compound & space group & case & method & remark & result & experimental value \\
\hline
KLi$_3$Ta$_4$O$_{12}$ & Im-3 & - & r2SCAN+rVV10 & - & density 7.42 g/cm³; cohesive energy 6.62 eV/atom & - \\
SrAs$_2$ & I4/mmm & - & r2SCAN+rVV10 & - & volume 26.5 Å³/atom & - \\
AuSn$_3$Sb$_6$ & R-3m & wavelength: 633, thickness: 10 & DFT-PBEsol & - & yellowness b* 0.00; chroma C* 0.00; share of sunlight that a flat surface absorbs 10 %; transmittance of daylight through a film 10 nm thick 18 %; width of the hyperbolic range of photon energy 0.00 eV; contrast of the reflectance between polarisations at 633 nm 2 points & - \\
CsAg$_2$HS$_2$ & P3m1 & - & r2SCAN with independent particles and r2SCAN's gap, at long wavelengths & - & long-wave birefringence by independent particles 0.157; long-wave refractive index by independent particles 2.39 & - \\
Cs$_3$Ta$_3$O$_6$(BO$_3$)$_2$ & P31m & - & r2SCAN+rVV10 & - & density 6.96 g/cm³; energy above competing phases 22 meV/atom; cohesive energy 6.56 eV/atom & - \\
Na$_3$PO$_4$ & Pnma & - & DFT-r2SCAN & - & formation energy -2.35 eV/atom & Na3PO4 (P-421c): formation enthalpy -1917.4 kJ/mol (298 K) \\
double perovskite Sr2CdWO6 & P2_1/c, No. 14 & - & DFT-r2SCAN & - & formation energy -2.63 eV/atom & - \\
NaMgCl3 & R3c & - & r2SCAN+rVV10, for one domain at 0 K & - & size of the longitudinal piezoelectric coefficient d along c 7.1 pC/N & - \\
Sc$_2$RuOs & Fm-3m & - & r2SCAN, for the best-conducting or the mean polarisation & above a zero of ε1 at 1.85 eV that is too damped to count & energy of the lowest plasmon for the best-conducting or the mean polarisation 11.93 eV & - \\
LuRhPdGe$_2$ & I-4m2 & - & DFT-r2SCAN & - & magnetic moment 0.00 μB/atom & - \\
AlAsS$_4$ & I-4 & - & DFT-r2SCAN & - & electron effective mass 0.68 m_e & - \\
Tc$_2$C & P-31m & - & DFT (LDA) & - & depth of absorption at 30.4 nm by TDDFT 12.4 nm; depth of absorption at 58.4 nm by TDDFT 4.6 nm; reflectance at 30.4 nm by TDDFT 0.94 %; reflectance at 58.4 nm by TDDFT 32.5 % & - \\